Computed values

| formula | symmetry | system | method | remark | result |
|---|---|---|---|---|---|
| β-ReCl4 | - | (001) surface plane, outermost layer Cl, subsurface Cl and Cl | r2SCAN+rVV10 | - | specific surface energy 0.1 J/m2 |
| Mg3HgTe4 | P-43m | (210) surface, ending in half a plane of Mg over half a plane of Te, Mg (out of MgHg) and 2 Te, from the bulk band edges | HSE06 | - | ionization potential (IP) 6.4 eV |
| tetragonal Ba2MgGe2O7 | P-42_1m | nitrogen dopant on an oxygen site, site 2c at 0 0.5 0.84 | HSE06 | - | transition level ε(+/0) measured from the VBM 0.73 eV; transition level ε(+/0) measured down from the CBM 4.79 eV; transition level ε(0/-) measured from the VBM 2.43 eV; transition level ε(0/-) measured down from the CBM 3.08 eV |
| tetragonal BeCdGe2P4 | I-4 | phosphorus vacancy, in the growth that favours it most | r2SCAN with HSE06 band edges | further charges may be stable | energy of defect formation with the Fermi level at the gap centre 1.35 eV |
| Y2FeCrO6 | P21/c | (10-1) surface, ending in O over 2 O and Y, from the bulk band edges | r2SCAN+U | - | ionization potential (IP) 4.8 eV |
| monoclinic TaVO4 | P2_1/c | (001) surface plane, outermost layer 2 O, subsurface TaV, from the bulk band edges | HSE06 | - | ionization potential (IP) 6.3 eV |
| Ba4Hf3O10 | I4/mmm | interstitial H, in the growth that favours it most | r2SCAN with HSE06 band edges | - | formation energy in the +1 charge state with the Fermi level at the valence band maximum -1.62 eV; formation energy in the -1 charge state with the Fermi level at the valence band maximum 4.88 eV |
| cubic Ni20Ga3B6 | Fm-3m | isolated Al solute atom | r2SCAN | it replaces Ga | solution enthalpy at the solid solubility limit -0.11 eV; volume change ΔV -0.6 Å³ per solute atom |